[ωB97M-V//ωB97X-D3(BJ)] the gas-phase dissociative electron attachment e⁻ + Mo(iPr)F5 → Mo(iPr)F4 + F⁻ (remark: not checked against measurements): thermochemical threshold energy at 0 K = -0.08 eV
[CCSD(T)//ωB97X-D3(BJ)] gas-phase dissociative ionization e⁻ + norbornadiene → C7H7 (SMILES C1=CC2C=C[C]1C2) + H⁺ + 2 e⁻, parent molecule: bicyclo[2.2.1]hepta-2,5-diene: thermochemical threshold energy at 0 K = 18.25 eV